Computed values

Crystal & Space group & Case & Method & Volume [Å³/atom] \\
\hline
BaSiO3 & Amm2 & +1% biaxial strain in the (001) plane & RPBE & 14.3 \\
ZnInAlO4 & #74 & uniaxial [010] strain of -4.5% & GGA-PBEsol & 10.9 \\
Sr2ScNbO6 & #123 & - & SevenNet-l3i5 (machine-learned potential) & 13.8 \\
GeHfO3 & #38 & 3 GPa & GGA-PBE & 14.0 \\
Fe3B2O6 & #58 & - & PBE+U & 10.3 \\
Fe2P-type Pt2Ge & P-62m & +1.5% uniaxial strain along [1-100] & PET-OMAD-S (machine-learned potential) & 15.2 \\
ordered IrNiGe0.75Si1.25 & #6 & - & r²SCAN & 13.7 \\
GeSiO4 & Cmmm & +0.8% uniaxial strain along [100] & PBE+D3 & 8.9 \\
ordered Sn0.25Ge0.75 & #156 & - & GFN1-xTB (tight binding) & 26.1 \\
CoAl3 & #187 & - & GGA-PBEsol & 14.0 \\
Si4C3Ge & #8 & - & MACE-MPA-0 (machine-learned potential) & 12.9 \\
Ti2TaVSi4 & #25 & - & PET-OMat-S (machine-learned potential) & 14.8 \\
In3Ga2As5 & R3m & +1.6% biaxial strain in the (11-20) plane & r²SCAN & 26.8 \\
ordered Hf0.5Ti0.5O2 & #115 & 12 GPa & DFT-LDA & 9.5 \\
ordered NiSi0.75Ge0.25 & #6 & uniaxial [100] strain of +3% & GGA-PBEsol & 12.2 \\
ordered Ti0.25Zr0.75N & #65 & - & PET-OMat-S (machine-learned potential) & 11.6 \\
BiIn3O6 & #146 & - & DFT-LDA & 13.4 \\
Sc5Al2N7 & #12 & - & MACE-MPA-0 (machine-learned potential) & 10.7 \\
ScAlAs2 & #141 & - & GGA-PBEsol & 19.2 \\
LiB & #194 & - & SCAN & 10.8 \\
Mg2AsI & #160 & - & PBE+D3(BJ) & 30.7 \\
MoRu3 & #187 & - & GGA-PBE & 14.2 \\
Cr3VSi4 & #146 & - & GGA-PBEsol & 12.1 \\
Ru2CO & P-6m2 & - & GGA-PBEsol & 10.0 \\